1. non-crystalline In–Ga–Zn oxide with [In]:[Ga]:[Zn] = 1:1:4, Zn atom (bonded to 4 O; to 5 O without the defect; 2.07 Å from the defect) at an O vacancy holding one H (charge -1; as H on metal; the missing O was bonded to 1 Ga and 2 Zn; nearest metals Zn at 1.6 Å, Zn at 1.7 Å, Zn at 2.1 Å, Zn at 2.2 Å and Zn at 3.3 Å): HSE06 on r2SCAN geometries (remark: such values missed their lab check; a learned potential made the glass; it may ionize in a larger cell; metals trap two of the electrons, and in HSE06 such forms are almost never as stable as charge +1; includes a lasting rearrangement of the glass) ⁶⁷Zn NMR quadrupolar coupling parameter C_Q 33.4 MHz
2. amorphous InGaZnO₄ (a-InGaZnO₄), Zn atom (bonded to 4 O; 2.11 Å from the defect) at an O vacancy (charge +2; the missing O was bonded to 1 In, 1 Ga and 2 Zn; nearest metals Ga at 2.0 Å, Zn at 2.1 Å, Zn at 2.2 Å, In at 2.4 Å and Ga at 3.5 Å): r²SCAN (remark: such values missed their lab check; a learned potential made the glass) ⁶⁷Zn NMR quadrupolar coupling parameter C_Q 23.8 MHz, quadrupolar asymmetry 0.65
3. non-crystalline In–Ga–Zn oxide with [In]:[Ga]:[Zn] = 1:3:6, Zn atom (bonded to 4 O; 3.65 Å from the defect) at an O vacancy holding one H (charge +1; as H on metal; the missing O was bonded to 1 In and 2 Zn; nearest metals Zn at 1.9 Å, In at 2.1 Å, Zn at 2.4 Å, Zn at 3.0 Å and Zn at 3.0 Å): LAK on r2SCAN geometries (remark: such values missed their lab check; a learned potential made the glass) ⁶⁷Zn NMR quadrupolar coupling parameter C_Q 25.1 MHz
4. non-crystalline In–Ga–Zn oxide with [In]:[Ga]:[Zn] = 3:1:1, Zn atom (bonded to 4 O at 1.92 to 2.01 Å), defect-free quenched configuration #4: r2SCAN with semicore states (remark: such values missed their lab check; a learned potential made the glass) ⁶⁷Zn NMR quadrupolar coupling parameter C_Q -18.7 MHz
5. amorphous In-Ga-Zn oxide (In:Ga:Zn = 5:1:6), Zn atom (bonded to 4 O; 3.89 Å from the defect) at an O vacancy (charge 0; the missing O was bonded to 4 In; nearest metals In at 1.5 Å, In at 2.1 Å, In at 2.2 Å, In at 2.6 Å and Zn at 3.7 Å): LAK on r2SCAN geometries (remark: such values missed their lab check; a learned potential made the glass) ⁶⁷Zn NMR quadrupolar coupling parameter C_Q 13.3 MHz
6. amorphous Ga-Zn oxide (Ga:Zn = 5:1), Zn atom (bonded to 4 O; 3.69 Å from the defect) at interstitial H (charge -1; as H on metal; nearest metals Ga at 1.6 Å, Ga at 2.5 Å, Ga at 2.8 Å, Ga at 3.0 Å and Ga at 3.3 Å): HSE06 on r2SCAN geometries (remark: such values missed their lab check; a learned potential made the glass; usually not the lowest form at this charge) ⁶⁷Zn NMR quadrupolar coupling parameter C_Q 27.3 MHz
7. non-crystalline In–Ga–Zn oxide with [In]:[Ga]:[Zn] = 1:1:2, Zn atom (bonded to 4 O at 1.91 to 2.12 Å), defect-free quenched configuration #3: LAK on r2SCAN geometries (remark: such values missed their lab check; a learned potential made the glass; the sign means little, as η is near 1) ⁶⁷Zn NMR quadrupolar coupling parameter C_Q -17.0 MHz
8. non-crystalline In–Ga–Zn oxide with [In]:[Ga]:[Zn] = 3:1:2, Zn atom (bonded to 4 O; 3.58 Å from the defect) at an O vacancy (charge 0; the missing O was bonded to 1 In, 1 Ga and 2 Zn; nearest metals Ga at 1.7 Å, In at 1.9 Å, Zn at 2.4 Å, Zn at 2.9 Å and Zn at 2.9 Å): HSE06 on r2SCAN geometries (remark: such values missed their lab check; a learned potential made the glass; includes a lasting rearrangement of the glass) ⁶⁷Zn NMR quadrupolar coupling parameter C_Q 27.0 MHz
9. non-crystalline In–Ga–Zn oxide with [In]:[Ga]:[Zn] = 1:3:2, Zn atom (bonded to 4 O; 3.50 Å from the defect) (the lower in coupling of 2 such) at an O vacancy holding one H (charge -1; as H on metal; the missing O was bonded to 3 Ga; nearest metals Ga at 1.4 Å, In at 2.1 Å, Zn at 2.4 Å, Ga at 3.3 Å and Ga at 3.4 Å): HSE06 on r2SCAN geometries (remark: such values missed their lab check; a learned potential made the glass; metals trap two of the electrons, and in HSE06 such forms are almost never as stable as charge +1) ⁶⁷Zn NMR quadrupolar coupling parameter C_Q 14.7 MHz
10. non-crystalline In–Ga–Zn oxide with [In]:[Ga]:[Zn] = 2:1:1, Zn atom (bonded to 4 O; 3.98 Å from the defect) at an O vacancy (charge 0; the missing O was bonded to 2 Ga and 1 Zn; nearest metals Ga at 1.4 Å, Ga at 1.5 Å, Zn at 2.1 Å, Ga at 2.8 Å and Ga at 3.7 Å): HSE06 on r2SCAN geometries (remark: such values missed their lab check; a learned potential made the glass) ⁶⁷Zn NMR quadrupolar coupling parameter C_Q 29.5 MHz
11. amorphous Ga-Zn oxide (Ga:Zn = 1:1), Zn atom (bonded to 4 O; 2.57 Å from the defect) at interstitial H (charge -1; as a hydroxyl; nearest metals Zn at 2.5 Å, Ga at 2.6 Å, Zn at 2.6 Å, Zn at 2.6 Å and Zn at 2.6 Å): LAK on r2SCAN geometries (remark: such values missed their lab check; a learned potential made the glass; it may ionize in a larger cell; metals trap two of the electrons, and in HSE06 such forms are almost never as stable as charge +1; includes a lasting rearrangement of the glass) ⁶⁷Zn NMR quadrupolar coupling parameter C_Q -38.1 MHz
12. amorphous In-Zn oxide (In:Zn = 1:2), Zn atom (bonded to 3 O; to 4 O without the defect; 1.90 Å from the defect) at an O vacancy (charge 0; the missing O was bonded to 2 In and 2 Zn; nearest metals In at 1.5 Å, Zn at 1.9 Å, In at 2.6 Å, Zn at 3.0 Å and Zn at 3.0 Å): LAK on r2SCAN geometries (remark: such values missed their lab check; a learned potential made the glass) ⁶⁷Zn NMR quadrupolar coupling parameter C_Q -21.3 MHz